* alpha-manganese monotelluride (P6_3/mmc): HSE computed energy band gap 1.32 eV; vs experiment: band gap = 1.3 eV (approximate)
* hafnon (hafnium(IV) silicate): DD-r²SCANH with spin-orbit coupling computed energy band gap 8.69 eV; vs experiment: HfSiO4 (amorphous): band gap = 6.0 eV